Calculated properties

Compound; Symmetry; Method; Result; experiment
SnThBr6; P-6, no. 174; r²SCAN+rVV10; "density 5.71 g/cm3; energy relative to competing phases 22 meV per atom; cohesive energy Ec 3.86 eV/atom"; -
Cr2CaO4; P21/m, no. 11; r2SCAN meta-GGA; "density 4.24 g/cm3; energy relative to competing phases -59 meV per atom; cohesive energy Ec 5.64 eV/atom"; Cr2CaO4 (phase not stated): density 4.8 g/cm³ (pycnometry)
BeBiI4; P422, no. 89; r²SCAN+rVV10; "density 5.28 g/cm3; energy relative to competing phases 65 meV per atom; cohesive energy Ec 2.53 eV/atom"; -
Au3Sn; Pmmn; r2SCAN meta-GGA; "density 15.38 g/cm3; energy relative to competing phases 55 meV per atom; cohesive energy Ec 3.39 eV/atom; N(EF) 0.25 per eV per atom"; -